RbNbV2O8 [Pnma, no. 62] by r²SCAN shifted to the HSE06 gap -> n_a(589 nm) 2.12, b-axis refractive index at 589 nm 2.11, index of refraction along c at a wavelength of 589 nm 2.13
NaNiPS4 [I4/mcm, no. 140] by DFT (r2SCAN) -> magnetization M 0.00 Bohr magnetons per atom
AgPd6Se8 [R-3, no. 148] by DFT (r2SCAN) -> 400–700 nm absorption cross section per volume of a sphere in water in the small-particle limit 22 μm²/μm³, 700–1350 nm absorption cross section per volume of a sphere in water in the small-particle limit 5.6 μm²/μm³
Mg2RhAu6 [C2/m, no. 12] by DFT (r2SCAN) -> 4d orbital population per Rh atom (occupied states) 8.7, occupied Rh 4d band center relative to the Fermi level -1.68 eV, 5d orbital population per Au atom (occupied states) 9.8, occupied Au 5d band center relative to the Fermi level -4.56 eV
Dy6Zn23 [Fm-3m, no. 225] by DFT (r2SCAN) -> Bader volume averaged over Dy sites 18.8 Å³, Bader volume averaged over Zn sites 16.3 Å³
Ta3RuB7 [Cmcm, no. 63] by DFT (r2SCAN) -> electronic DOS at the Fermi energy 0.21 per eV per atom
Dy4Si2O7S3 [I4_1/amd, no. 141] by DFT (r2SCAN) -> m_e* in the ab plane 2.0 m0, m_e* along c 1.0 m0
Ba2Mg3ZnGe4 [P-4m2, no. 115] by DFT (r2SCAN) -> Bader volume averaged over Ba sites 27.6 Å³, Bader volume averaged over Mg sites 7.3 Å³, Bader volume averaged over Zn sites 19.1 Å³, Bader volume averaged over Ge sites 35.7 Å³